First-principles data

Calculations on an O atom (bonded to 1 In, 1 Ga and 1 Zn; 2.75 Å from the defect) at an O vacancy holding one H (charge -1; as H on metal; the missing O was bonded to 1 In, 1 Ga and 1 Zn; nearest metals Ga at 1.8 Å, Zn at 2.1 Å, In at 2.3 Å, Zn at 2.9 Å and Zn at 3.2 Å) in InGaZnO₄ (amorphous, low density, 5.24 g/cm³) with r2SCAN (remark: not checked against measurements; a learned potential made the glass; it may ionize in a larger cell; metals trap two of the electrons, and in HSE06 such forms are almost never as stable as charge +1; without the cell's charged background, about 0.2 eV higher per unit of positive charge; with the core hole its sign may differ) yield an initial-state O 1s binding-energy shift (relative to its element's mean in the defect-free film) of -0.27 eV and an initial-state O 1s binding-energy shift (relative to the same atom without the defect) of 0.14 eV.
Calculations on an O atom (bonded to 4 In; 3.39 Å from the defect) at interstitial H (charge -1; as a hydroxyl; nearest metals In at 2.6 Å, In at 2.7 Å, In at 2.7 Å, In at 2.8 Å and In at 2.9 Å) in a-InGaZnO (In:Ga:Zn = 10:1:1) with r2SCAN (remark: not checked against measurements; a learned potential made the glass; it may ionize in a larger cell; metals trap two of the electrons, and in HSE06 such forms are almost never as stable as charge +1; without the cell's charged background, about 0.2 eV higher per unit of positive charge; with the core hole its sign may differ) yield an initial-state O 1s binding-energy shift (relative to its element's mean in the defect-free film) of -0.32 eV and an initial-state O 1s binding-energy shift (relative to the same atom without the defect) of -0.06 eV.
Calculations on an O atom (bonded to 3 In; 3.23 Å from the defect) at an O vacancy (charge 0; the missing O was bonded to 1 In and 2 Ga; nearest metals In at 1.5 Å, Ga at 1.7 Å, Ga at 2.8 Å, Zn at 3.2 Å and Zn at 3.3 Å) in a-InGaZnO (In:Ga:Zn = 2:1:1) with r2SCAN (remark: not checked against measurements; a learned potential made the glass; with the core hole its sign may differ) yield an initial-state O 1s binding-energy shift (relative to its element's mean in the defect-free film) of -0.34 eV and an initial-state O 1s binding-energy shift (relative to the same atom without the defect) of -0.01 eV.
Calculations on an O atom (bonded to 3 In and 1 Ga; 3.17 Å from the defect) at an O vacancy holding one H (charge -1; as H on metal; the missing O was bonded to 4 In; nearest metals Ga at 1.6 Å, In at 2.2 Å, In at 2.3 Å, In at 2.6 Å and In at 3.7 Å) in amorphous In-Ga-O with In:Ga = 3:1 with r2SCAN (remark: not checked against measurements; a learned potential made the glass; it may ionize in a larger cell; metals trap two of the electrons, and in HSE06 such forms are almost never as stable as charge +1; without the cell's charged background, about 0.2 eV higher per unit of positive charge; with the core hole its sign may differ) yield an initial-state O 1s binding-energy shift (relative to its element's mean in the defect-free film) of 0.21 eV and an initial-state O 1s binding-energy shift (relative to the same atom without the defect) of -0.23 eV.
Calculations on an O atom (of a hydroxyl; neighbours Ga at 2.05 Å (which has 5 O), In at 2.28 Å (5 O), In at 2.34 Å (6 O); H at 0.991 Å; 0.99 Å from the defect) at interstitial H (charge +1; as a hydroxyl; nearest metals Ga at 2.4 Å, Zn at 2.6 Å, In at 2.6 Å, Ga at 2.7 Å and Zn at 2.9 Å) in a-InGaZnO (In:Ga:Zn = 1:3:2) with r2SCAN (remark: not checked against measurements; a learned potential made the glass; without the cell's charged background, about 0.2 eV higher per unit of positive charge; with the core hole its sign may differ) yield an initial-state O 1s binding-energy shift (relative to its element's mean in the defect-free film) of 0.88 eV and an initial-state O 1s binding-energy shift (relative to the same atom without the defect) of 1.36 eV.
With r2SCAN, we obtain for an O atom (neighbours Zn at 1.87 Å (which has 4 O), Zn at 1.91 Å (4 O), In at 2.03 Å (5 O); 3.4 Å from the defect) at an O vacancy holding one H (charge -1; as H on metal; the missing O was bonded to 2 In and 2 Zn; nearest metals Zn at 2.0 Å, In at 2.1 Å, In at 2.3 Å, Zn at 2.4 Å and Ga at 2.7 Å) in a-InGaZnO (In:Ga:Zn = 2:1:2) (remark: not checked against measurements; a learned potential made the glass; it may ionize in a larger cell; metals trap two of the electrons, and in HSE06 such forms are almost never as stable as charge +1; without the cell's charged background, about 0.2 eV higher per unit of positive charge; with the core hole its sign may differ) an initial-state O 1s binding-energy shift (relative to its element's mean in the defect-free film) of -0.62 eV and an initial-state O 1s binding-energy shift (relative to the same atom without the defect) of -0.57 eV.
With r2SCAN, we obtain for an O atom (bonded to 3 Ga; 3.32 Å from the defect) at an O vacancy (charge +2; the missing O was bonded to 3 Ga; nearest metals Ga at 2.2 Å, Ga at 2.4 Å, Ga at 2.7 Å, Ga at 3.4 Å and Ga at 3.5 Å) in amorphous-phase Ga₂O₃ (remark: not checked against measurements; a learned potential made the glass; without the cell's charged background, about 0.2 eV higher per unit of positive charge; with the core hole its sign may differ) an initial-state O 1s binding-energy shift (relative to its element's mean in the defect-free film) of 0.07 eV and an initial-state O 1s binding-energy shift (relative to the same atom without the defect) of -0.02 eV.
Calculations on an O atom (bonded to 3 Ga; 2.64 Å from the defect) at interstitial H (charge +1; as a hydroxyl; nearest metals Ga at 2.3 Å, In at 2.5 Å, In at 2.5 Å, Ga at 2.7 Å and Ga at 2.9 Å) in amorphous In-Ga-O with In:Ga = 1:2 with r2SCAN (remark: not checked against measurements; a learned potential made the glass; without the cell's charged background, about 0.2 eV higher per unit of positive charge; with the core hole its sign may differ) yield an initial-state O 1s binding-energy shift (relative to its element's mean in the defect-free film) of 0.36 eV and an initial-state O 1s binding-energy shift (relative to the same atom without the defect) of 0.13 eV.
With PBEsol on HSE06 geometries, we obtain for the model's only O atom bonded to two Hf in the amorphous Hf0.5Zr0.5O2 in a stack of amorphous Hf0.5Zr0.5O2 on amorphous SiO2 (remark: atoms' shifts narrowly missed their lab check; one small model of the interface) an initial-state O 1s binding-energy shift (relative to the mean line inside the amorphous Hf0.5Zr0.5O2) of -0.19 eV.
With r2SCAN, we obtain for an O atom (bonded to 2 Ga and 1 Zn; 3.06 Å from the defect) at an O vacancy holding two H (charge 0; as two H on metals; the missing O was bonded to 3 Ga; nearest metals Ga at 1.6 Å, Ga at 2.2 Å, Ga at 3.1 Å, Zn at 3.2 Å and Ga at 3.3 Å) in amorphous Ga-Zn-O with Ga:Zn = 2:1 (remark: not checked against measurements; a learned potential made the glass; with the core hole its sign may differ) an initial-state O 1s binding-energy shift (relative to its element's mean in the defect-free film) of 0.03 eV and an initial-state O 1s binding-energy shift (relative to the same atom without the defect) of 0.06 eV.
With r2SCAN, we obtain for an O atom (neighbours Ga at 1.79 Å (which has 4 O), Zn at 2.03 Å (4 O), In at 2.06 Å (5 O); 2.32 Å from the defect) at an O vacancy (charge +2; the missing O was bonded to 2 In, 1 Ga and 1 Zn; nearest metals Ga at 2.1 Å, In at 2.4 Å, In at 2.5 Å, Zn at 2.7 Å and In at 3.0 Å) in a-InGaZnO (In:Ga:Zn = 4:2:3) (remark: not checked against measurements; a learned potential made the glass; without the cell's charged background, about 0.2 eV higher per unit of positive charge; with the core hole its sign may differ) an initial-state O 1s binding-energy shift (relative to its element's mean in the defect-free film) of 0.35 eV and an initial-state O 1s binding-energy shift (relative to the same atom without the defect) of 0.84 eV.
With r2SCAN, we obtain for an O atom (bonded to 2 In and 2 Zn; 2.90 Å from the defect) (the lower in shift of 2 such) at an O vacancy holding two H (charge 0; as two H on metals; the missing O was bonded to 4 In; nearest metals In at 2.1 Å, In at 2.1 Å, In at 2.3 Å, In at 2.5 Å and In at 3.5 Å) in amorphous In-Zn-O with In:Zn = 1:1 (remark: not checked against measurements; a learned potential made the glass; includes a lasting rearrangement of the glass; with the core hole its sign may differ) an initial-state O 1s binding-energy shift (relative to its element's mean in the defect-free film) of -0.10 eV and an initial-state O 1s binding-energy shift (relative to the same atom without the defect) of 0.17 eV.